1. Zr2Ni2Pd [P4/mbm]: r2SCAN elastic shear modulus 59 GPa, elastic modulus 157 GPa